First-principles data

SiO₂ (amorphous, 4.1 surface OH per nm²), C atom (in C7H11HfN; bonded to 3 H and N; one of 2 alike) of the adsorbed product of the step O-H* + O-Hf(C5H5)(NMe2)2* → (O)2Hf(C5H5)(NMe2)* + HNMe2 (earlier: HfCp(NMe2)3 binds at O-H and loses NMe2 as HNMe2), surface concentration Γ = 0.69 nm⁻²
functional: HSE06 ΔSCF on r2SCAN+rVV10 geometries
remark: its lab check passed, but had no case like this; one small patch, and a learned potential made the glass; the surface is metastable, as it has a lower form; the product may have lower forms
C 1s core-electron binding energy (CEBE) from the adsorbate-free substrate's vacuum level on a scale anchored to one measured line: 291.29 eV

OH/H-terminated Si(100)-(2×1) (one of each per dimer, all OH on the same side of the dimer row), C atom (in C5H9N2, which has no bond to the surface; bonded to H and 2 N) of reacted 1,3-dimethylimidazol-2-ylidene (turned into C5H9N2 (with H from the slab, with no bond to the surface)), surface concentration Γ = 0.85 nm⁻²
functional: HSE06 ΔSCF on r2SCAN+rVV10 geometries
remark: other products may be lower; less sure, as electrons probably drifted into a level that the hole pulls down
C 1s core-electron binding energy (CEBE) from the adsorbate-free substrate's vacuum level on a scale anchored to one measured line: 292.08 eV

bare Ru(0001) slab, C atom (bonded to 2 H and C, and to 2 Ru of the surface) of intact adsorbed (2,4-dimethylpentadienyl)(ethylcyclopentadienyl)ruthenium, surface concentration Γ = 0.99 nm⁻²
functional: PBEsol ΔSCF on r2SCAN+rVV10 geometries
remark: its lab check passed, but had no case like this; partly dissociated, with a bond stretched by over 18%
binding energy of the C 1s photoemission line (zero at the Fermi level, calibrated using one measured line): 284.45 eV

fluorinated monoclinic HfO2(-111), with 18.3 F per nm², C atom (bonded to 2 H, O and C) of intact adsorbed EtOH, coverage 0.76 per nm²
functional: PBEsol ΔSCF on r2SCAN+rVV10 geometries
remark: its lab check passed, but had no case like this; the surface is metastable, as it has a lower form; a bond of the surface opens
C 1s core-electron binding energy (CEBE) from the adsorbate-free substrate's vacuum level on a scale anchored to one measured line: 292.79 eV

amorphous InGaZnO4 with 6.9 OH per nm², C atom (bonded to 3 H and N; one of 10 alike) of intact adsorbed Ta(NMe2)5, coverage 0.86 per nm²
functional: HSE06 ΔSCF on r2SCAN+rVV10 geometries
remark: its lab check passed, but had no case like this; one small patch, and a learned potential made the glass; the surface is metastable, as it has a lower form; at best metastable, as a reacted form is lower
C 1s core-electron binding energy (CEBE) from the adsorbate-free substrate's vacuum level on a scale anchored to one measured line: 289.98 eV

amorphous Al2O3 with 7.2 OH per nm², C atom (bonded to 2 H, C and Si) of intact adsorbed Si(nPr)Cl3, coverage 0.90 per nm²
functional: PBEsol ΔSCF on r2SCAN+rVV10 geometries
remark: its lab check passed, but had no case like this; one small patch, and a learned potential made the glass; the surface is metastable, as it has a lower form; at best metastable, as a reacted form is lower; a bond of the surface opens
C 1s core-electron binding energy (CEBE) from the adsorbate-free substrate's vacuum level on a scale anchored to one measured line: 289.33 eV

Mo(110), with half a layer of O in threefold hollows (2×1), C atom (bonded to 2 H, C and Zn, and to Mo of the surface) of intact adsorbed ZnEt2, coverage 0.89 per nm²
functional: PBEsol ΔSCF on r2SCAN+rVV10 geometries
remark: its lab check passed, but had no case like this; at best metastable, as a reacted form is lower
binding energy of the C 1s photoemission line (zero at the Fermi level, calibrated using one measured line): 283.47 eV

(0001) face of beta-Si₃N₄ bearing 6.0 NH₂ and 6.0 NH species per square nanometre, C atom (bonded to 3 H and C; one of 3 alike) of intact adsorbed GaEt3, surface concentration Γ = 0.67 nm⁻²
functional: r2SCAN ΔSCF on r2SCAN+rVV10 geometries
remark: its lab check passed, but had no case like this
C 1s core-electron binding energy (CEBE) from the adsorbate-free substrate's vacuum level on a scale anchored to one measured line: 288.45 eV